{"compound": "tetragonal HfIn3Y2", "space_group": "P4/mmm", "method": "r2SCAN+SOC", "E_f [eV per atom]": -0.46}
{"compound": "triclinic As2BePPb2SbZn", "space_group": "P1", "method": "HSE06", "E_f [eV per atom]": -0.04}
{"compound": "tetragonal Au2Nb", "space_group": "I4/mmm", "method": "HSE06", "E_f [eV per atom]": -0.11}
{"compound": "Ni2AuIn", "space_group": "P4/mmm", "method": "OFR2", "E_f [eV per atom]": -0.12}
{"compound": "orthorhombic BNiTi", "space_group": "Cmcm", "method": "PET-OMat-S (machine-learned potential)", "E_f [eV per atom]": -0.70}
{"compound": "cubic CuInLaSr", "space_group": "F-43m", "method": "r2SCAN+SOC", "E_f [eV per atom]": -0.26}
{"compound": "rhombohedral CaScSe2", "space_group": "R-3m", "method": "r2SCAN+SOC", "E_f [eV per atom]": -2.04}
{"compound": "orthorhombic Nb3Pt2Ta5", "space_group": "Amm2", "method": "LDA", "remark": "doubtful: it includes the strain energy of another functional's geometry", "E_f [eV per atom]": -0.21}
{"compound": "tetragonal La2O4Zn", "space_group": "I4/mmm", "method": "r2SCAN", "E_f [eV per atom]": -3.03}
{"compound": "monoclinic BiSb3Se4Te2", "space_group": "Pm", "method": "HSE06+D3(BJ)", "E_f [eV per atom]": -0.23}
{"compound": "tetragonal HgNa2SiTe4", "space_group": "I-42m", "method": "vdW-DF3-opt2", "E_f [eV per atom]": -0.32}
{"compound": "cubic In2Rh", "space_group": "Fm-3m", "method": "PET-MAD-S 1.6 (machine-learned potential)", "E_f [eV per atom]": -0.41}